| crystal | symmetry | functional | density of states effective mass for electrons [m_0] | conduction band effective density of states Nc at room temperature [cm⁻³] | E(next same-spin CB) − E(lowest CB) [eV] | effective hole mass [m_0] | hole density-of-states effective mass [m_0] | effective valence band density of states (300 K) [cm⁻³] |
|---|---|---|---|---|---|---|---|---|
| lanthanum aluminum vanadium selenide La3AlVSe7 | P6_3, No. 173 | r²SCAN+rVV10 | 6.7 | 4.3e+20 | 0.00 | 3.0 | 4.5 | 2.4e+20 |